Calculated properties

Compound	System	Theory	Remark	Result
2H-aluminium nitride	$\mathrm{B_{Al}}$–$\mathrm{Y_{Al}}$ center, charge 0, atom: N with 1 B at 1.47 Å, 2 Al at 1.89 Å and 1 Y at 2.21 Å, 1.5 Å from the defect	PBEsol ΔSCF on r²SCAN geometries	such values missed their lab check	ΔE$_{B}$(N 1s) relative to the perfect crystal 0.08 eV
bare Si(100), with buckled dimers (p(2×2))	N atom (in C9H17HfN2; bonded to 2 C and Hf, and to Si of the surface) of the adsorbed product of the step HfCp(NMe2)3 → Hf(C5H5)(NMe2)2* + NMe2*, coverage 0.85 per nm²	PBEsol ΔSCF on r²SCAN+rVV10 geometries	not checked against measurements; the product may have lower forms	N 1s CLS referenced to N bonded to 2 C and Hf in free CpHf(NMe2)3, average of 3 like atoms 1.43 eV
OH-covered β-Ga$_{2}$O$_{3}$(010) (terminal hydroxyl density 5.8 nm⁻², bridging hydroxyl density 5.8 nm⁻²)	N atom (in H3N2; bonded to 2 H and N; accepting an H bond from O, donating an H bond to O) of the adsorbed product of the step OH* + N2H4 → NHNH2* + H2O, at a coverage of 0.73/nm²	HSE06 ΔSCF on r²SCAN+rVV10 geometries	not checked against measurements; the product may have lower forms	N 1s core-electron binding energy shift (ΔCEBE) relative to N bound to 2 H and N in an isolated N$_{2}$H$_{4}$ molecule -1.23 eV
monoclinic ZrO$_{2}$($\bar{1}$11) hydroxylated to 4.5 bridged OH groups/nm²	N atom (in C12H29N3Ta; bonded to C and Ta, and to Zr of the surface) of the adsorbed product of the step O-H* + Ta(NtBu)(NEt2)3 → O-Ta(NtBu)(NEt2)2* + HNEt2, at a coverage of 0.75/nm²	r²SCAN ΔSCF on r²SCAN+rVV10 geometries	not checked against measurements; the product may have lower forms	core-level N 1s binding-energy shift (relative to N bonded to C and Ta in gaseous Ta(NtBu)(NEt2)3) -0.63 eV; initial-state part of the N 1s shift (relative to N bonded to C and Ta in gaseous Ta(NtBu)(NEt2)3) 0.48 eV; final-state (screening) part of the N 1s shift (relative to N bonded to C and Ta in gaseous Ta(NtBu)(NEt2)3) -1.11 eV
hydroxylated ($\bar{1}$11) surface of monoclinic HfO$_{2}$ with 2.3 terminal and 2.3 bridging OH groups per nm²	N atom (in C12H30N4W; bonded to C and W, and to Hf of the surface) of reacted W(NtBu)2(NMe2)2 (turned into C12H31N4OW (with OH from the slab, on Hf and O)), at a coverage of 0.57/nm²	r²SCAN ΔSCF on r²SCAN+rVV10 geometries	not checked against measurements; other products may be lower	core-level N 1s binding-energy shift (relative to N bonded to C and W in gaseous W(NtBu)2(NMe2)2) -0.31 eV; initial-state part of the N 1s shift (relative to N bonded to C and W in gaseous W(NtBu)2(NMe2)2) 0.80 eV; final-state (screening) part of the N 1s shift (relative to N bonded to C and W in gaseous W(NtBu)2(NMe2)2) -1.11 eV
Si$_{0.5}$Ge$_{0.5}$(100) with Si–OH and Ge–H on every dimer, alternating sides along the dimer row	N atom (in C11H24N3Zr; bonded to H, 2 C and Zr) of reacted ZrCp(NMe2)3 (turned into C11H24N3Zr (with H from the slab, on O)), at a coverage of 0.82/nm²	r²SCAN ΔSCF on r²SCAN+rVV10 geometries	not checked against measurements; one random arrangement of the alloy; other products may be lower	nitrogen 1s core-level binding-energy shift relative to gas-phase CpZr(NMe2)3 N bonded to 2 C and Zr, averaged over 3 atoms 1.66 eV; initial-state part of the N 1s shift (relative to N bonded to 2 C and Zr in gaseous ZrCp(NMe2)3, a mean over 3 such atoms) 2.13 eV; final-state (screening) part of the N 1s shift (relative to N bonded to 2 C and Zr in gaseous ZrCp(NMe2)3, a mean over 3 such atoms) -0.47 eV
hexagonal lanthanum(III) oxide	$\mathrm{Hf_{La}}$–$\mathrm{N_{O}}$ center, charge 0, on the O site with 4 La at 2.37 to 2.45 Å, atom: N with 1 Hf at 1.96 Å and 3 La at 2.39 Å, part of the defect	PBEsol ΔSCF on r²SCAN geometries	such values missed their lab check	N 1s BE shift referenced to the nitrogen-on-oxygen defect with charge -1 0.76 eV
Mo(110) surface with a 1/2 ML (2×1) oxygen overlayer in threefold sites	N atom (in C8H21N2Si; bonded to 2 C and Si; one of 2 alike) of reacted SiH2(NEt2)2 (split into C8H21N2Si (on O) and H (on Mo)), at a coverage of 0.55/nm²	PBEsol ΔSCF on r²SCAN+rVV10 geometries	not checked against measurements; other products may be lower	core-level N 1s binding-energy shift (relative to N bonded to 2 C and Si in gaseous SiH2(NEt2)2, after adding the adsorbate-free surface's work function) -0.32 eV
NH$_{2}$/NH-terminated β-Si$_{3}$N$_{4}$(0001) with 6.0 NH$_{2}$ nm⁻² and 6.0 NH nm⁻²	N atom (in Cl3H5HfN3Ti; bonded to 2 H, Ti and Hf) of the adsorbed product of the step Hf-N-H* + TiCl4 → Hf-N-TiCl3* + HCl (earlier: HfCl4 binds at N-H and loses Cl as HCl, then NH3 replaces the grafted group's Cl with NH2, releasing HCl (three times)), at a coverage of 0.67/nm²	r²SCAN ΔSCF on r²SCAN+rVV10 geometries	not checked against measurements; the product may have lower forms	N 1s binding energy shift relative to N bonded to 3 H in gas-phase NH$_{3}$ -3.98 eV; initial-state contribution to the nitrogen 1s chemical shift from nitrogen with 3 bonded hydrogen neighbours in NH$_{3}$ vapour -1.09 eV; core-hole screening part of the N 1s CLS relative to N coordinated to 3 H in an isolated NH$_{3}$ molecule -2.89 eV
pseudomorphic Al$_{0.25}$Ga$_{0.75}$N layer on a GaN(0001) substrate	N atom (bonded to 1 H at 1.01 Å, 1 Al at 1.91 Å and 2 Ga at 1.97 Å; bonded to the added H; 1.3 Å into the Al0.25Ga0.75N from the interface at the N face (000-1) of GaN) at interstitial H (charge +1; 2.3 Å into the Al0.25Ga0.75N from the interface at the N face (000-1) of GaN) in a stack	PBEsol ΔSCF on HSE06 geometries	atoms' shifts narrowly missed their lab check; one small model of the interface; the alloy is an ordered stand-in	N 1s BE shift vs. the same atom without the defect 1.13 eV; N 1s ΔBE, initial-state part (with defect minus without, same atom) 0.74 eV; final-state (screening) contribution to the N 1s binding energy shift relative to the same atom in the defect-free structure 0.39 eV
adsorbate-free W(110)	N atom (bonded to 3 H, and to W of the surface) of intact adsorbed NH3, at a coverage of 0.88/nm²	r²SCAN ΔSCF on r²SCAN+rVV10 geometries	not checked against measurements	work-function-corrected N 1s binding energy shift vs. N with 3 bonded H neighbours in NH$_{3}$ vapour (Φ of the adsorbate-free surface added) -0.42 eV; nitrogen 1s chemical shift (initial-state part, relative to nitrogen bonded to 3 H in NH$_{3}$ vapour, after adding the work function of the surface without adsorbates) 3.08 eV; final-state (FS) term of the N 1s CLS (ref. N bound to 3 H in NH$_{3}$ gas, adsorbate-free surface WF added) -3.50 eV
adsorbate-free Ir(111)	N atom (bonded to 2 H and C, and to Ir of the surface) of intact adsorbed MeNH2, at a coverage of 0.98/nm²	RPBE ΔSCF on r²SCAN+rVV10 geometries	not checked against measurements	core-level N 1s binding-energy shift (relative to N bonded to 2 H and C in gaseous MeNH2, after adding the adsorbate-free surface's work function) 0.25 eV